monoclinic NaOH, +1% biaxial strain in the (001) plane
functional: DFT-PBEsol
d_max from H to its first coordination shell: 0.978 Å
strain component in the direction normal to (001): -0.597 %

monoclinic H2CoSeO5 in C2/c, -2% biaxial strain in the (001) plane
functional: DFT-PBE
d_max from H to its first coordination shell: 1.003 Å
strain component in the direction normal to (001): 1.379 %

KNaH2S2 in Pm
functional: DFT-PBE
d_max from H to its first coordination shell: 1.356 Å

PdN6H12O4 in C2/m, +3.6% biaxial strain in the (001) plane
functional: r²SCAN+rVV10
d_max from H to its first coordination shell: 1.018 Å
strain component in the direction normal to (001): -2.983 %